Simulation summary

crystal & space group & case & theory & E(ε) − E(0) [meV per atom] & mean in-plane stress σ$_{∥}$ (positive = tensile) [GPa] \\
\hline
CoFeNi & Amm2, #38 & biaxially strained by -3% in the (001) plane & EAM (force field) & 15.60 & -7.749 \\